We ran GAM on neutral V_Ni (next to 2 Mo and 10 Ni) in MoNi₈ (I4/mmm) (simulation box of 27 atoms) and found that its electronic DOS in a window of about ±0.4 eV centered on the Fermi energy is 1.295 states/eV per atom.
When Y₅Zn₂Bi (I4/mcm) is calculated with HISS, the electronic DOS in a window of about ±0.4 eV centered on the Fermi energy is 0.561 states/eV per atom.
When W_Ta in TaNi₆Zn (P4/mmm) (1 in every 4 substituted) is calculated with r²SCAN, the electronic DOS in a window of about ±0.4 eV centered on the Fermi energy is 0.700 states/eV per atom.
We ran HISS on Ta₅Nb (R-3m) and found that its electronic DOS in a window of about ±0.4 eV centered on the Fermi energy is 0.773 states/eV per atom, its modulus of rigidity (Hill average) is 69.86 GPa, its Young's modulus (Voigt–Reuss–Hill average) is 188.7 GPa, its highest Γ-point phonon frequency of the simulation cell is 303.1 cm^-1, its alloy formation energy referenced to the Fd-3m phases of niobium and tantalum is -25.41 meV atom⁻¹ and its Poisson's ratio ν_H in the Hill approximation is 0.351.